Calculated properties

Calculations on a neutral antimony vacancy in a sheet of BiSbTe₃ (supercell of 20 atoms) with LDA (remark: doubtful: the cell, or its vacuum, may be too small for this result) yield a work function of 5.27 eV.

Calculations on a two-dimensional structure of monoclinic ordered Sb₂Se₁.₅Te₁.₅ in Cm (N = 2 layers) with SevenNet-l3i5+D3(BJ) (machine-learned potential) yield a cleavage energy of 0.43 J/m2.

With PBE+rVV10L, we obtain for Co substituting for Os in Os in P63/mmc (1 in 36) (remark: doubtful: it includes the strain energy of another functional's geometry) a substitution energy of 0.38 eV.

With PET-OMAD-S (machine-learned potential), we obtain for ZnSiN2 in R3m a shear modulus (Hill average) of 94.61 GPa, a Young's modulus (Hill average) of 241.8 GPa, an elastic constant C11 of 331.8 GPa, an elastic constant C12 of 110.8 GPa, an elastic constant C13 of 95.35 GPa and an elastic constant C33 of 367.7 GPa.